Simulation summary

r2SCAN predicts that Li₄Ga₇Nb₅O₁₀ in P6̄m2, No. 187 has a total magnetic moment per atom of 0.00 Bohr magnetons per atom.